First-principles data

With rev-vdW-DF2 on r2SCAN+rVV10 geometries, we obtain for the reaction Si-Si + HCl → Si-Cl + H-Si of one molecule with one Si-Si bond in amorphous SiO_x network with stoichiometry x = 1.5 (represented by Si₄₄O₆₆) (single site chosen for a low-energy TS: bond length 2.38 Å, Si under attack bound to 3 O and 1 Si, departing Si bound to 2 O and 2 Si with angles of 108°, 108° and 115° to that bond) (remark: not checked against measurements; the glass is a bond-switching model) a pre-reaction complex (PRC) formation energy from the free gas molecule and the empty glass host of -0.35 eV.

Calculations on EtSH adsorbed on bare Ru(10-10) (coverage 1.09 per nm², intact) with r2SCAN+rVV10 (remark: this method missed its lab check; at best metastable, as a reacted form is lower in r2SCAN+rVV10) yield an adsorption energy, defined as E(adsorbate/surface) − E(surface) − E(free adsorbate) of -2.18 eV.

With DFT-HSE06, we obtain for N on O's site near the interface of amorphous HfO2 on amorphous InGa3Zn2O8 (5.5 Å into the amorphous HfO2 from interface 1, at a site bonded to 4 Hf) (remark: one site in one model; a metastable level; includes a wider rearrangement of the stack; not converged with the cell's size; this method missed its lab check) a thermodynamic transition level ε(+4/+3) relative to the valence band maximum of amorphous InGa₃Zn₂O₈ of 2.70 eV, a depth of the (+4/+3) defect level below the conduction band edge of amorphous InGa₃Zn₂O₈ of 0.16 eV, a thermodynamic transition level ε(+4/+3) relative to the valence band maximum of amorphous HfO₂ of 2.17 eV and a depth of the (+4/+3) defect level below the conduction band edge of amorphous HfO₂ of 3.38 eV.

Calculations on the reaction Si(CH3)3(N(C(CH3)(NCH(CH3)2))(CH(CH3)2))* → Si(CH3)2(N(C(CH3)(NCH(CH3)2))(CH(CH3)2))* + CH3* on Co(0001) with rev-vdW-DF2 yield a Si-C bond length in the transition state (breaking bond) of 2.09 angstrom, a magnitude of the TS imaginary frequency with the slab atoms held fixed of 218 cm-1, a q_ads(TS), net Bader charge of -0.55 e and a ZPE difference between transition state and initial state of -0.06 eV.

With HSE06 on r2SCAN+rVV10 geometries, we obtain for rock-salt ZnS doped with 25 at.% Mg (cation basis) (fully relaxed, single Zn₃₆Mg₁₂S₄₈ SQS) (remark: not checked against measurements) an E_VBM − E_VBM(wurtzite), aligned at the anions of 0.26 eV and an E_CBM − E_CBM(wurtzite), aligned at the anions of -1.94 eV.

Calculations on an H atom (neighbours Ga at 1.55 Å (which has 3 O); nearest O at 2.54 and 2.73 Å) at an O vacancy holding one H (charge 0; as H on metal; the missing O was bonded to 2 Ga and 1 Zn; nearest metals Ga at 1.8 Å, Ga at 1.8 Å, Ga at 3.5 Å, Zn at 3.6 Å and Zn at 3.6 Å) in amorphous GaZnO_x (Ga/Zn = 1/1) with DFT-r2SCAN (remark: a learned potential made the glass; this form is never the stable one in HSE06) yield a spin-up minus spin-down s-electron count in the atomic PAW sphere of 0.034 electrons.

Calculations on an O vacancy near the interface of orthorhombic HfO2(100) on amorphous SiO2 (0.3 Å into the orthorhombic HfO2 from interface 2, at a site bonded to 2 Hf + 1 Si) with HISS (remark: one site in one model; the same calculation in HSE06 missed its lab check) yield a U_eff (q = -1) of 0.42 eV.

With DFT (LDA), we obtain for Hf₀.₅Zr₀.₅O₂:Ba (Pca2₁, 6.25% cation-site substitution, 3.12% of O sites vacant for charge balance) (uniform cation-plane-crossing switching path through Pbcm (oxygen crosses), (111) film, ε_biax = +2%, one quasirandom Hf₁₅Zr₁₅Ba₂O₆₂ cell) (remark: the same calculation in r2SCAN+rVV10 missed its lab check; the polar phase is strongly distorted; real films switch at far lower fields) an intrinsic Ec from the steepest slope of the path (forward) of 15.0 MV/cm and a homogeneous-switching coercive field from the path's steepest slope, backward of 16.4 MV/cm.